| Crystal | Case | Functional | Remark | Initial-state O 1s binding-energy shift (relative to its element's mean in the defect-free film) [eV] | Initial-state O 1s binding-energy shift (relative to the same atom without the defect) [eV] |
|---|---|---|---|---|---|
| low-density amorphous InGaZnO4 (4.75 g/cm³) | O atom (bonded to 2 In and 1 Zn; 3.00 Å from the defect) at an O vacancy holding one H (charge -1; as H on metal; the missing O was bonded to 2 In and 1 Ga; nearest metals Ga at 1.7 Å, In at 1.9 Å, Ga at 3.3 Å, Zn at 3.6 Å and In at 3.7 Å) | DFT (r2SCAN) | not checked against measurements; a learned potential made the glass; it may ionize in a larger cell; metals trap two of the electrons, and in HSE06 such forms are almost never as stable as charge +1; without the cell's charged background, about 0.2 eV higher per unit of positive charge; with the core hole its sign may differ | 0.30 | -0.03 |